Calculated properties

| compound | space group | case | method | E_vac − E_VBM [eV] |
|---|---|---|---|---|
| Co(BF4)F | C2/c | (100) slab, top layer F, then F and CoBF, from the bulk band edges | HSE06 | 8.42 |
| In2AlSb3 (indium aluminum antimonide) | I-4m2 | (116) slab, top layer In2AlSb3, then In2AlSb3, from the bulk band edges | r²SCAN+rVV10 | 4.79 |
| cubic Na3AlH6 | - | (100) slab, top layer H, then 2 Na, from the bulk band edges | r2SCAN | 4.71 |
| langasite-type La3Zn3Ge2SbO14 | - | (01-11) slab, top layer La, then 2 O, from the bulk band edges | r2SCAN | 5.15 |
| α-hexacelsian (BaAl2Si2O8) | - | (10-10) slab, top layer a half-occupied layer of BaO2, then AlSiO, from the bulk band edges | HSE06 | 8.85 |
| clinopyroxene ZnSiO3 | - | (010) slab, top layer Zn (out of ZnO2), then 2 O (out of ZnO2) and Zn, from the bulk band edges | r2SCAN | 7.49 |
| NaAu(CN3S2)2·3H2O | P-1 | (010) slab, top layer N, then N and NH, from the bulk band edges | HSE06 | 6.53 |
| Y2Ag3BiS6 (yttrium silver bismuth sulfide) | C2/m | (100) slab, top layer AgBiS2, then YAgS2, from the bulk band edges | r2SCAN | 5.08 |